crystal & case & functional & remark & core-level Sc 2p binding-energy shift (relative to Sc on Ga's site at charge 0) [eV] \\
\hline
wurtzite GaN & complex of substitutional Sc on the Ga site and substitutional O on the N site, charge +1, atom: Sc with 3 N at 2.04 to 2.06 Å and 1 O at 2.08 Å, part of the defect & HSE06 ΔSCF on r²SCAN geometries & such values missed their lab check, which had only other elements & 0.93 \\